TiNb2Rh (space group P4mm) | r2SCAN meta-GGA | σ_abs/V for a small spherical nanoparticle in water at λ = 400–700 nm 12 μm²/μm³ | σ_abs/V for a small spherical nanoparticle in water at λ = 700–1350 nm 3.2 μm²/μm³
Zr2Pt2Zn (space group P4/mbm) | r2SCAN meta-GGA | σ_abs/V for a small spherical nanoparticle in water at λ = 400–700 nm 14 μm²/μm³ | σ_abs/V for a small spherical nanoparticle in water at λ = 700–1350 nm 5.4 μm²/μm³
Zr4NbAu3 (space group P4/mmm) | r2SCAN meta-GGA | σ_abs/V for a small spherical nanoparticle in water at λ = 400–700 nm 20 μm²/μm³ | σ_abs/V for a small spherical nanoparticle in water at λ = 700–1350 nm 4.9 μm²/μm³
orthorhombic intermetallic LaAg4Al (space group No. 65) | r2SCAN meta-GGA | σ_abs/V for a small spherical nanoparticle in water at λ = 400–700 nm 32 μm²/μm³ | σ_abs/V for a small spherical nanoparticle in water at λ = 700–1350 nm 4.4 μm²/μm³
orthorhombic scandium arsenide (Sc3As) (space group No. 62) | r2SCAN meta-GGA | σ_abs/V for a small spherical nanoparticle in water at λ = 400–700 nm 21 μm²/μm³ | σ_abs/V for a small spherical nanoparticle in water at λ = 700–1350 nm 6.6 μm²/μm³
tetragonal tantalum vanadium silicide (Ta4VSi3) (space group No. 140) | r2SCAN meta-GGA | σ_abs/V for a small spherical nanoparticle in water at λ = 400–700 nm 12 μm²/μm³ | σ_abs/V for a small spherical nanoparticle in water at λ = 700–1350 nm 4.4 μm²/μm³
hexagonal lanthanum gold antimonide (La3Au2Sb3) (space group No. 194) | r2SCAN+rVV10 | σ_abs/V for a small spherical nanoparticle in water at λ = 400–700 nm 13 μm²/μm³ | σ_abs/V for a small spherical nanoparticle in water at λ = 700–1350 nm 3.5 μm²/μm³
rhombohedral intermetallic Y2PtZn16 (space group No. 160) | r2SCAN meta-GGA | σ_abs/V for a small spherical nanoparticle in water at λ = 400–700 nm 13 μm²/μm³ | σ_abs/V for a small spherical nanoparticle in water at λ = 700–1350 nm 4.4 μm²/μm³
hexagonal intermetallic ScCuZn (space group No. 189) | r2SCAN meta-GGA | σ_abs/V for a small spherical nanoparticle in water at λ = 400–700 nm 21 μm²/μm³ | σ_abs/V for a small spherical nanoparticle in water at λ = 700–1350 nm 6.7 μm²/μm³
monoclinic intermetallic Mg2Pt2Zn3 (space group No. 12) | r2SCAN meta-GGA | σ_abs/V for a small spherical nanoparticle in water at λ = 400–700 nm 17 μm²/μm³ | σ_abs/V for a small spherical nanoparticle in water at λ = 700–1350 nm 4.9 μm²/μm³
cubic palladium gallium germanide (PdGaGe) (space group No. 216) | r2SCAN meta-GGA | σ_abs/V for a small spherical nanoparticle in water at λ = 400–700 nm 11 μm²/μm³ | σ_abs/V for a small spherical nanoparticle in water at λ = 700–1350 nm 6.2 μm²/μm³
cubic intermetallic TaCoIrZn (space group No. 216) | r2SCAN meta-GGA | σ_abs/V for a small spherical nanoparticle in water at λ = 400–700 nm 7.6 μm²/μm³ | σ_abs/V for a small spherical nanoparticle in water at λ = 700–1350 nm 4.2 μm²/μm³